First-principles data

r2SCAN run on CaThSb2 (R-3m) finished: net spin moment = 0.00 μB/atom
r2SCAN+U run on NaCa7Ni15O40P (Pm) (remark: the magnetic order is undecided) finished: net spin moment = 0.29 μB/atom